{"formula": "pair of neutral He and Pb atoms in vacuum", "case": "lowest-lying state found, measured from the free-atom dissociation limit", "xc": "scalar-relativistic r2SCAN", "remark": "not checked against measurements; lacks spin-orbit coupling, which matters here", "pair potential V(r) at r = 2 Å [eV]": 0.460, "pair potential V(r) at r = 2.2 Å [eV]": 0.185, "pair potential V(r) at r = 2.4 Å [eV]": 0.064, "pair potential V(r) at r = 2.6 Å [eV]": 0.015}
{"formula": "bare Cu(111)", "case": "reaction [C12H28NSi]* + Hf(NMe2)4 → NMe2* + [C12H28NSi]Hf(NMe2)3* (Hf(NMe2)4 = tetrakis(dimethylamido)hafnium) at a full inhibitor layer of (dimethylamino)dimethyl(octyl)silane (bound by SiMe2(nOct)(NMe2) → SiC12H28N* + ½ H2; 1.3 per nm²), 1.48 nm² cell, gas at 10 Pa", "xc": "transition-state theory on r2SCAN+rVV10", "remark": "not checked against measurements; an unconfirmed saddle; with estimated vibrations", "log10 A (s⁻¹), reaction from the adsorbed state, 250 °C": 9.9, "log10 of the forward rate constant from the adsorbed state (s⁻¹) at 250 °C": -8.5}
{"formula": "Si(100)-(2×1), with one OH and one H on each dimer, and every OH on the same side of the row", "case": "reaction Si-H* + SiMe3(NMe2) → Si-SiMe3* + HNMe2 (SiMe3(NMe2) = (dimethylamino)trimethylsilane), 1.18 nm² cell", "xc": "ωB97M-V//r2SCAN+rVV10", "remark": "r2SCAN+rVV10 missed its lab check on barriers", "ΔE‡ (from the adsorbed state) [eV]": 1.50, "ΔE_TS (vs. separated reactants) [eV]": 0.71}
{"formula": "Al-Hf compound Al3Hf", "sg": "I4/mmm", "case": "randomly placed Hf vacancies, D0_22 phase, defects on 25% of Hf sites, or 6.2 per 100 total sites, no lattice vibrations, isotropic average", "xc": "r2SCAN + Kubo-Greenwood on PBEsol geometries", "remark": "not checked against measurements", "residual resistivity ρ_0 [μΩ-cm]": 120, "ρ_res/c (c = defect concentration) [μΩ cm per % of sites]": 19}
{"formula": "slab model of the orthorhombic Pca21 Hf0.5Zr0.5O2 (111) surface (free-standing, 5 cation layers)", "case": "polar along c, Hf and Zr ordered in alternate layers, after adsorption of 4 H2O on each face of the 45 Å² cell", "xc": "LDA on r2SCAN+rVV10 geometries", "remark": "not checked against measurements; includes the effect of the field from its faces' net charge", "surface excess energy per unit area relative to the parent crystal and gaseous H2O at 0 K, averaged over both sides [J/m^2]": -0.595, "relative energy (references: bulk monoclinic P21/c and free H2O, 0 K) [meV per cation]": -125.4}
{"formula": "gaseous Re(NMe2)", "case": "name: (dimethylamido)rhenium", "xc": "binary-encounter-Bethe (BEB) theory on Hartree-Fock orbitals with an ωB97M-V threshold", "remark": "not checked against measurements; Hartree-Fock's electronic state may differ from DFT's", "Maxwell-averaged electron ionisation rate coefficient ⟨σv⟩ at T_e = 2 eV [m³/s]": 1.2e-15, "Maxwell-averaged electron ionisation rate coefficient ⟨σv⟩ at T_e = 3 eV [m³/s]": 5.9e-15, "Maxwell-averaged electron ionisation rate coefficient ⟨σv⟩ at T_e = 5 eV [m³/s]": 2.7e-14, "Maxwell-averaged electron ionisation rate coefficient ⟨σv⟩ at T_e = 10 eV [m³/s]": 1.1e-13}
{"formula": "polar orthorhombic (Pca21) HfO2 with Pb on 6.25% of the cation sites and compensating vacancies on 3.12% of the O sites", "case": "stress-free, one quasi-random Hf30Pb2O62 cell", "xc": "DFT-HSE06", "remark": "not checked against measurements", "mean optical dielectric constant": 4.53}
{"formula": "amorphous In-Zn mixed oxide with a molar In-to-Zn ratio of 1:2", "case": "Zn atom (bonded to 4 O; 3.91 Å from the defect) at interstitial H (charge +1; as a hydroxyl; nearest metals Zn at 2.4 Å, Zn at 2.6 Å, Zn at 2.6 Å, Zn at 2.6 Å and Zn at 2.7 Å)", "xc": "DFT-r2SCAN", "remark": "such values missed their lab check; a learned potential made the glass; the structure isn't a minimum in HSE06", "nuclear quadrupole coupling constant C_Q of ⁶⁷Zn [MHz]": -21.2, "EFG asymmetry parameter η": 0.72}